monoclinic Ba₂Pd₂Ga [C2/c] by DFT (r2SCAN) → mean Bader basin volume V_Bader of Ba 27.7 Å3, mean Bader basin volume V_Bader of Pd 26.5 Å3, mean Bader basin volume V_Bader of Ga 24.2 Å3
monoclinic Rb₂Pb₃O₆ [C2/m] by DFT (r2SCAN) → mean Bader basin volume V_Bader of Rb 25.5 Å3, mean Bader basin volume V_Bader of Pb 17.1 Å3, mean Bader basin volume V_Bader of O 16.3 Å3
tetragonal CaAu₄Al₂ [I4/mmm] by DFT (r2SCAN) → mean Bader basin volume V_Bader of Ca 12.6 Å3, mean Bader basin volume V_Bader of Au 24.3 Å3, mean Bader basin volume V_Bader of Al 8.9 Å3
monoclinic Sr₃PdGa₁₀O₂₀ [C2/m] by DFT (r2SCAN) → mean Bader basin volume V_Bader of Sr 18.2 Å3, mean Bader basin volume V_Bader of Pd 10.8 Å3, mean Bader basin volume V_Bader of Ga 8.4 Å3, mean Bader basin volume V_Bader of O 14.5 Å3
orthorhombic Gd₃AcV₄O₁₆ [C222] by DFT (r2SCAN) → mean Bader basin volume V_Bader of Gd 14.2 Å3, mean Bader basin volume V_Bader of Ac 20.1 Å3, mean Bader basin volume V_Bader of V 7.5 Å3, mean Bader basin volume V_Bader of O 15.8 Å3
orthorhombic Ca₂AgGe₃ [Fddd] by DFT (r2SCAN) → mean Bader basin volume V_Bader of Ca 14.7 Å3, mean Bader basin volume V_Bader of Ag 25.6 Å3, mean Bader basin volume V_Bader of Ge 27.1 Å3
orthorhombic Sc₂RhZn [Pmma] by DFT (r2SCAN) → mean Bader basin volume V_Bader of Sc 11.1 Å3, mean Bader basin volume V_Bader of Rh 25.1 Å3, mean Bader basin volume V_Bader of Zn 22.5 Å3
tetragonal CaIr₄Ge₂ [P4₂/mnm] by DFT (r2SCAN) → mean Bader basin volume V_Bader of Ca 12.8 Å3, mean Bader basin volume V_Bader of Ir 18.7 Å3, mean Bader basin volume V_Bader of Ge 14.2 Å3
SrIrAl6 [P4/mmm] by DFT (r2SCAN) → mean Bader basin volume V_Bader of Sr 19.2 Å3, mean Bader basin volume V_Bader of Ir 40.2 Å3, mean Bader basin volume V_Bader of Al 16.5 Å3
triclinic La₃RuSn [P1̄] by DFT (r2SCAN) → mean Bader basin volume V_Bader of La 27.1 Å3, mean Bader basin volume V_Bader of Ru 25.6 Å3, mean Bader basin volume V_Bader of Sn 41.0 Å3
C14H18N4O2S2Si [C2] by r2SCAN+rVV10 → mean Bader basin volume V_Bader of N 14.5 Å3, mean Bader basin volume V_Bader of H 6.4 Å3, mean Bader basin volume V_Bader of Si 2.6 Å3, mean Bader basin volume V_Bader of C 9.8 Å3, mean Bader basin volume V_Bader of O 14.8 Å3, mean Bader basin volume V_Bader of S 33.3 Å3
HfOsSi [P-62m] by DFT (r2SCAN) → mean Bader basin volume V_Bader of Hf 12.5 Å3, mean Bader basin volume V_Bader of Os 20.1 Å3, mean Bader basin volume V_Bader of Si 14.1 Å3
monoclinic Ba₃PoO₆ [P2₁/c] by DFT (r2SCAN) → mean Bader basin volume V_Bader of Ba 24.4 Å3, mean Bader basin volume V_Bader of Po 11.8 Å3, mean Bader basin volume V_Bader of O 16.0 Å3
rhombohedral Ta₃P₆TeO₂₄ [R3] by DFT (r2SCAN) → mean Bader basin volume V_Bader of Ta 9.5 Å3, mean Bader basin volume V_Bader of P 2.8 Å3, mean Bader basin volume V_Bader of Te 13.5 Å3, mean Bader basin volume V_Bader of O 16.5 Å3
tetragonal Mg₂ZrSn [P4/mmm] by DFT (r2SCAN) → mean Bader basin volume V_Bader of Mg 7.9 Å3, mean Bader basin volume V_Bader of Zr 29.2 Å3, mean Bader basin volume V_Bader of Sn 39.9 Å3
monoclinic K₂In₂Se₃ [C2/m] by r2SCAN+rVV10 → mean Bader basin volume V_Bader of K 22.0 Å3, mean Bader basin volume V_Bader of In 25.6 Å3, mean Bader basin volume V_Bader of Se 40.4 Å3
monoclinic Sr₃Al₂As₄ [C2/c] by r2SCAN+rVV10 → mean Bader basin volume V_Bader of Sr 20.2 Å3, mean Bader basin volume V_Bader of Al 7.7 Å3, mean Bader basin volume V_Bader of As 40.9 Å3
triclinic C₇H₁₂ClO₆P [P1̄] by r2SCAN+rVV10 → mean Bader basin volume V_Bader of C 8.6 Å3, mean Bader basin volume V_Bader of H 4.9 Å3, mean Bader basin volume V_Bader of P 4.9 Å3, mean Bader basin volume V_Bader of O 15.1 Å3, mean Bader basin volume V_Bader of Cl 29.5 Å3
Rb2KCd2Cl7 [I4/mmm] by r2SCAN+rVV10 → mean Bader basin volume V_Bader of Rb 29.1 Å3, mean Bader basin volume V_Bader of K 23.7 Å3, mean Bader basin volume V_Bader of Cd 15.1 Å3, mean Bader basin volume V_Bader of Cl 32.8 Å3
trigonal NiMn₂O₆ [P3̄1m] by r2SCAN+U → mean Bader basin volume V_Bader of Ni 8.3 Å3, mean Bader basin volume V_Bader of Mn 6.4 Å3, mean Bader basin volume V_Bader of O 10.7 Å3
CsBaVS4 [P21/m] by r2SCAN+rVV10 → mean Bader basin volume V_Bader of Cs 37.5 Å3, mean Bader basin volume V_Bader of Ba 26.3 Å3, mean Bader basin volume V_Bader of V 9.5 Å3, mean Bader basin volume V_Bader of S 33.2 Å3
monoclinic Ti₄Ni₃Zn₂ [C2/m] by DFT (r2SCAN) → mean Bader basin volume V_Bader of Ti 11.0 Å3, mean Bader basin volume V_Bader of Ni 15.9 Å3, mean Bader basin volume V_Bader of Zn 15.6 Å3
orthorhombic BaCeW₂N₆ [Amm2] by DFT (r2SCAN) → mean Bader basin volume V_Bader of Ba 21.6 Å3, mean Bader basin volume V_Bader of Ce 16.9 Å3, mean Bader basin volume V_Bader of W 10.6 Å3, mean Bader basin volume V_Bader of N 13.5 Å3
rhombohedral Ca₃Ni₂Zn₇ [R3̄m] by DFT (r2SCAN) → mean Bader basin volume V_Bader of Ca 14.3 Å3, mean Bader basin volume V_Bader of Ni 15.8 Å3, mean Bader basin volume V_Bader of Zn 19.3 Å3